Simulation summary

Ba$_2$LaGaSe$_5$(010) (Ima2) was studied in r2SCAN, where its γ$_{surf}$ equals 0.50 J m-2. The (010) surface of LaBiO2Te (Cmcm) was studied in r²SCAN+rVV10, where its γ$_{surf}$ equals 0.78 J m-2. The (01-12) surface of HfTa4As5 (R3m) was studied in r²SCAN+rVV10, where its γ$_{surf}$ equals 1.56 J m-2. Be$_2$PdSe$_3$(100) (P4$_2$/mmc) was studied in r2SCAN (remark: may be polar), where its γ$_{surf}$ equals 0.80 J m-2.